DFT results

With transition-state theory on optB88-vdW//r2SCAN+rVV10 (no better than guessing on published processes), we obtain for the initial uptake of (cyclopentadienyl)tris(dimethylamido)hafnium after the inhibitor acetylacetone (enol) (100 Pa; a full layer wherever it stays) on bare Cu(111) versus amorphous SiO2 with 4.1 OH per nm² (precursor at 10 Pa) (remark: r2SCAN+rVV10 missed its lab check on sticking probabilities; first steps on ideal surfaces, not a film's selectivity; one patch of a glass that a learned potential made; the slab has a lower form; this approach missed its lab check on selectivity; uptake on Cu(111) is rough) a decadic logarithm of the uptake rate ratio r(Cu(111))/r(SiO<sub>2</sub>) at 150 °C of -0.1, a decadic logarithm of the uptake rate ratio r(Cu(111))/r(SiO<sub>2</sub>) at 250 °C of -0.8 and a decadic logarithm of the uptake rate ratio r(Cu(111))/r(SiO<sub>2</sub>) at 350 °C of -1.6.